Calculated properties

| Compound | Space group | Case | Functional | Remark | Result |
|---|---|---|---|---|---|
| Au/W(100) (single adatom) | - | - | r2SCAN+rVV10 | the slab's magnetism may be an artefact | distance to the nearest W atom (at its lowest site) 2.76 Å; height above the clean surface's outermost atom (at its lowest site) 1.69 Å; Bader charge (at its lowest site) -0.72 e; magnitude of its Hirshfeld spin moment (at its lowest site) 0.01 μB |
| Pd2Al3 | P-3m1 | free-standing 0.52 nm thick (0001) film, 5 atomic layers, both faces Al-terminated and cut 1.02 Å above the next Pd layer | RPBE on rescaled r2SCAN geometries | this method missed its lab check on elements' work functions | work function 4.28 eV |
| amorphous oxide of Ga and Zn in the atomic ratio 5:1 | - | Ga atom (bonded to 4 O; to 5 O without the defect; 3.73 Å from the defect) at an O vacancy with one H 3.9 Å away (charge +1; as H on metal; the missing O was bonded to 3 Ga; the metals nearest to the vacant site are Ga at 1.8 Å, Ga at 2.1 Å, Ga at 2.4 Å, Ga at 2.9 Å and Ga at 3.2 Å) | r2SCAN meta-GGA | such values missed their lab check; a learned potential made the glass | quadrupole coupling C_Q of ⁷¹Ga 15.7 MHz; field-gradient asymmetry η 0.20 |
| amorphous phase of In-Ga-Zn-O with 5:1:3 cation stoichiometry | - | O atom (bonded to 1 In, 1 Ga and 2 Zn; 3.05 Å from the defect) at an O vacancy with one H 3.0 Å away (charge -1; as H on metal; the missing O was bonded to 1 Ga and 2 Zn; the metals nearest to the vacant site are Ga at 1.6 Å, Zn at 1.7 Å, Zn at 2.0 Å, Zn at 3.0 Å and Zn at 3.2 Å) | HSE06 on r2SCAN geometries | such values missed their lab check; a learned potential made the glass; it may ionize in a larger cell; metals trap two of the electrons, and in HSE06 such forms are almost never as stable as charge +1 | quadrupole coupling C_Q of ¹⁷O 2.38 MHz |